Computed values

Compound, System, Functional, Nearest-neighbour Mo–Cu spacing (minimum) [angstrom], Bader partial charge on the Mo solute [e], Dilation normal to the GB plane relative to the clean GB [angstrom]
Mo-decorated Σ5 (210)[001] symmetric tilt GB in face-centred cubic Cu, "substituting for Cu, 7.0 solute atoms per nm²", r²SCAN, 2.67, 0.68, 0.24